* cubic HoRh(100) on top of orthorhombic Ba₃GeO(010): r2SCAN+rVV10 with HSE06 band edges (remark: this method failed a lab check: a barrier's change between two metals on one substrate; 4f levels left out) n-type SBH 0.995 eV, p-type SBH -0.414 eV
* hexagonal TaS₂(0001) on top of orthorhombic SrCO₃(100): r2SCAN+rVV10 with HSE06 band edges (remark: this method failed a lab check: a barrier's change between two metals on one substrate) n-type SBH 5.09 eV, p-type SBH 1.32 eV
* cubic Rb₂O(110) on cubic AlP(110): r2SCAN+rVV10 separation work 1.16 J/m², shortest nearest-neighbour distance across the interface 1.70 Å, dipole-induced potential shift at the interface -1.86 eV
* SrTi0.75Ge0.25O3/AgTaO3 on SrTi0.75Ge0.25O3(001): a dielectric-dependent hybrid with spin–orbit coupling valence band offset Ev(SrTi₀.₇₅Ge₀.₂₅O₃) − Ev(AgTaO₃) -0.434 eV, theoretical band gap Eg of SrTi₀.₇₅Ge₀.₂₅O₃ 3.64 eV, theoretical band gap Eg of AgTaO₃ 3.24 eV
* Rh(001)/MgTiO₃(0001) (ilmenite type): r2SCAN+rVV10 (remark: this method failed a lab check: a work of adhesion's change between two substrates) ideal work of separation (W_sep) 1.09 J/m², effective work of adhesion min(W_sep, 2γ_metal) 1.09 J/m², θc 130 °
* tetragonal Pd₄Se(001) on W(100) (Pm3̄n): r2SCAN+rVV10 separation work 5.34 J/m², shortest nearest-neighbour distance across the interface 2.54 Å, ΔΦ (Pd₄Se relative to W) -0.376 eV
* orthorhombic YSi(010) on cubic Ir(111), fit 4: r2SCAN+rVV10 separation work 3.34 J/m², shortest nearest-neighbour distance across the interface 2.40 Å, ΔΦ (YSi relative to Ir) -3.11 eV
* TaAlGe (space group Fdd2, #43): DFT-r2SCAN magnetic moment 0.00 Bohr magnetons per atom
* 2D heterostructure Sb₂Te₂Se/MoTeS: r2SCAN+rVV10 binding energy Eb 16.6 meV Å⁻², interlayer distance d 3.47 Å, interface dipole (ID) -0.171 eV
* cubic MgAu(110) on cubic MnO(100): r2SCAN+rVV10 shortest nearest-neighbour distance across the interface 2.08 Å, dipole-induced potential shift at the interface 0.996 eV
* InGaAs (In content 75%)/In₀.₃₇₅Al₀.₁₂₅Ga₀.₅As heterojunction, pseudomorphic on In₀.₅Al₀.₅As(001): HSE06 with spin–orbit coupling conduction band offset Ec(In₀.₃₇₅Al₀.₁₂₅Ga₀.₅As) − Ec(In₀.₇₅Ga₀.₂₅As) 0.316 eV, valence band offset Ev(In₀.₇₅Ga₀.₂₅As) − Ev(In₀.₃₇₅Al₀.₁₂₅Ga₀.₅As) 0.0967 eV, theoretical band gap Eg of In₀.₇₅Ga₀.₂₅As 0.450 eV, theoretical band gap Eg of In₀.₃₇₅Al₀.₁₂₅Ga₀.₅As 0.863 eV
* Im-3m V(100) on P63/mmc MgMoN2(10-12): r2SCAN+rVV10 with HSE06 band edges (remark: this method failed a lab check: a barrier's change between two metals on one substrate) n-type SBH 1.12 eV, p-type SBH 0.162 eV
* interface between AlSi₃ and a-HfO₂: r2SCAN with HSE06 band edges (remark: a learned potential made the glass; doubtful) p-type SBH 4.44 eV
* BiCuOTe(102) (space group P4/nmm, #129): r2SCAN+rVV10 surface energy γ 0.52 J/m²
* Im-3m Nb(100) on Pm-3m BaZrO3(100), fit 2: r2SCAN+rVV10 with HSE06 band edges (remark: this method failed a lab check: a barrier's change between two metals on one substrate) n-type SBH 0.880 eV, p-type SBH 3.80 eV
* single-layer HfS₂ contacted by CuZn(110): r2SCAN+rVV10 with HSE06 band edges (remark: this method failed a lab check: a barrier's change between two contacts, against spectra) n-type SBH 0.307 eV, p-type SBH 1.75 eV
* film of monoclinic VS₄(111̄) on rhombohedral Cs₂O(0001): r2SCAN+rVV10 with HSE06 band edges valence band offset Ev(VS₄) − Ev(Cs₂O) -0.857 eV, conduction band offset Ec(VS₄) − Ec(Cs₂O) -1.57 eV
* AlAs/InGaAs (In content 12.5%) heterojunction, pseudomorphic on In₀.₁₂₅Ga₀.₈₇₅As(001): HSE06 with spin–orbit coupling conduction band offset Ec(In₀.₁₂₅Ga₀.₈₇₅As) − Ec(AlAs) -0.310 eV, valence band offset Ev(AlAs) − Ev(In₀.₁₂₅Ga₀.₈₇₅As) -0.571 eV, theoretical band gap Eg of AlAs 1.93 eV, theoretical band gap Eg of In₀.₁₂₅Ga₀.₈₇₅As 1.05 eV
* Fm-3m Pd(111) on P-4m2 AlInAs2(100) [zincblende (110)], fit 4: r2SCAN+rVV10 (remark: this method failed a lab check: work of separation) separation work 2.50 J/m²
* film of tetragonal Sr₃Ti₂O₇(001) on cubic LaAlO₃(100): r2SCAN+rVV10 with HSE06 band edges valence band offset Ev(Sr₃Ti₂O₇) − Ev(LaAlO₃) 0.276 eV, conduction band offset Ec(Sr₃Ti₂O₇) − Ec(LaAlO₃) -1.14 eV
* R-3m RbNdS2(0001) on P63/mmc WSe2(0001): r2SCAN+rVV10 separation work 0.192 J/m², shortest nearest-neighbour distance across the interface 3.46 Å, dipole-induced potential shift at the interface -1.51 eV
* P42/mnm GeO2(100) on I4/mmm SnF4(001): r2SCAN+rVV10 with HSE06 band edges valence band offset Ev(GeO₂) − Ev(SnF₄) 2.86 eV, conduction band offset Ec(GeO₂) − Ec(SnF₄) 1.07 eV
* 4H SiC(0001)A on hexagonal WS₂(0001): r2SCAN+rVV10 shortest nearest-neighbour distance across the interface 2.39 Å
* Fm-3m Al(111) on Fm-3m ErSb(100): r2SCAN+rVV10 separation work 1.02 J/m², shortest nearest-neighbour distance across the interface 2.82 Å, ΔΦ (Al relative to ErSb) -0.0420 eV